| crystal | space group | case | method | result |
|---|---|---|---|---|
| TaNbNi(100) surface | Fddd | 7.5-Å-thick slab | MACE-MPA-0 (machine-learned potential) | γ_surf 2.17 J m⁻² |
| MgPb3S4(11-20) surface | R-3m | 6.1-Å-thick slab | LDA | conduction band minimum below the vacuum level 4.61 eV |